Computed values

hexagonal barium titanium selenide by r²SCAN+rVV10 -> plasma frequency 1.32 eV, rms Fermi velocity 2.77 ×10⁵ m/s, resistivity times mean free path 87.0 ×10⁻¹⁶ Ω m², lowest plasma frequency 1.02 eV, highest plasma frequency 1.79 eV, resistivity times mean free path along best axis 52.0 ×10⁻¹⁶ Ω m²
Zr2BBi (P63/mmc) by r2SCAN -> plasma frequency 4.46 eV, rms Fermi velocity 5.38 ×10⁵ m/s, resistivity times mean free path 14.6 ×10⁻¹⁶ Ω m², lowest plasma frequency 3.79 eV, highest plasma frequency 4.76 eV, resistivity times mean free path along best axis 13.7 ×10⁻¹⁶ Ω m²
Ca4Au3Bi (I4/mmm) by r2SCAN -> plasma frequency 4.15 eV, rms Fermi velocity 6.30 ×10⁵ m/s, resistivity times mean free path 19.4 ×10⁻¹⁶ Ω m², lowest plasma frequency 4.02 eV, highest plasma frequency 4.20 eV, resistivity times mean free path along best axis 19.0 ×10⁻¹⁶ Ω m²
CrPd4Ag intermetallic (Pmmm) by r2SCAN -> plasma frequency 3.65 eV, rms Fermi velocity 2.74 ×10⁵ m/s, resistivity times mean free path 12.9 ×10⁻¹⁶ Ω m², lowest plasma frequency 3.02 eV, highest plasma frequency 4.05 eV, resistivity times mean free path along best axis 11.0 ×10⁻¹⁶ Ω m²
Y2NbPt3Si4 (yttrium niobium platinum silicide) (P-4m2) by r2SCAN -> plasma frequency 3.15 eV, rms Fermi velocity 4.67 ×10⁵ m/s, resistivity times mean free path 26.8 ×10⁻¹⁶ Ω m², lowest plasma frequency 1.18 eV, highest plasma frequency 3.77 eV, resistivity times mean free path along best axis 18.8 ×10⁻¹⁶ Ω m²
Sc2AuAl intermetallic (P4/mmm) by r2SCAN -> plasma frequency 4.21 eV, rms Fermi velocity 5.15 ×10⁵ m/s, resistivity times mean free path 14.8 ×10⁻¹⁶ Ω m², lowest plasma frequency 3.95 eV, highest plasma frequency 4.68 eV, resistivity times mean free path along best axis 11.1 ×10⁻¹⁶ Ω m²
Ba4LaPd3O12 (barium lanthanum palladium oxide) (C2/m) by r2SCAN -> plasma frequency 0.69 eV, rms Fermi velocity 0.86 ×10⁵ m/s, resistivity times mean free path 96.7 ×10⁻¹⁶ Ω m², lowest plasma frequency 0.51 eV, highest plasma frequency 0.92 eV, resistivity times mean free path along best axis 57.8 ×10⁻¹⁶ Ω m²
Ag3Au7Sn2 (P2/m) by r2SCAN -> plasma frequency 6.33 eV, rms Fermi velocity 9.36 ×10⁵ m/s, resistivity times mean free path 12.3 ×10⁻¹⁶ Ω m², lowest plasma frequency 6.09 eV, highest plasma frequency 6.59 eV, resistivity times mean free path along best axis 11.9 ×10⁻¹⁶ Ω m²
Lu2OsPd intermetallic (P4/mmm) by r2SCAN -> plasma frequency 4.01 eV, rms Fermi velocity 6.46 ×10⁵ m/s, resistivity times mean free path 21.6 ×10⁻¹⁶ Ω m², lowest plasma frequency 3.42 eV, highest plasma frequency 4.99 eV, resistivity times mean free path along best axis 13.4 ×10⁻¹⁶ Ω m²
LaPdSn3 intermetallic (Pmn21) by r2SCAN -> plasma frequency 3.02 eV, rms Fermi velocity 6.02 ×10⁵ m/s, resistivity times mean free path 34.9 ×10⁻¹⁶ Ω m², lowest plasma frequency 2.05 eV, highest plasma frequency 3.75 eV, resistivity times mean free path along best axis 25.8 ×10⁻¹⁶ Ω m²
PrCo2As2 (praseodymium cobalt arsenide) (I4/mmm) by r2SCAN -> plasma frequency 4.18 eV, rms Fermi velocity 5.23 ×10⁵ m/s, resistivity times mean free path 15.4 ×10⁻¹⁶ Ω m², lowest plasma frequency 3.84 eV, highest plasma frequency 4.79 eV, resistivity times mean free path along best axis 11.8 ×10⁻¹⁶ Ω m²
Hf2TiAs3 (hafnium titanium arsenide) (P-3m1) by r2SCAN -> plasma frequency 3.58 eV, rms Fermi velocity 4.71 ×10⁵ m/s, resistivity times mean free path 19.8 ×10⁻¹⁶ Ω m², lowest plasma frequency 3.50 eV, highest plasma frequency 3.73 eV, resistivity times mean free path along best axis 17.9 ×10⁻¹⁶ Ω m²